spinel Y2CdS4: calculated and measured properties

Density: calculated: r2SCAN+rVV10 3.95 g/cm³; r2SCANh 3.91 g/cm³; GGA-PBEsol 4.026 g/cm³; r2SCAN+D4 3.94 g/cm³; GGA-PBE 3.862 g/cm³; HSE 3.91 g/cm³; r²SCAN 3.905 g/cm³ | lab: 3.94 g/cm³ (spinel, calculated from X-ray cell)
Lattice constant a: calculated: r²SCAN 11.25 Å; GGA-PBEsol 11.14 Å; GGA-PBE 11.29 Å | lab: 11.196 Å (spinel); 11.216 Å (spinel); 11.172 Å (spinel)